formula  space group  case  theory  mean density of states in a window of roughly ±0.2 eV centred on EF [states/eV per atom]
HfWSi2C4  P3m1  (11-20) surface, 4.8 Å film  r2SCAN  0.257